Simulation summary

According to DFT (r2SCAN), a Mo<sub>Ti</sub> center in L12 TiAl<sub>3</sub> (site fraction 1/8) (remark: doubtful) has a ΔE<sub>sub</sub> of 1.19 eV.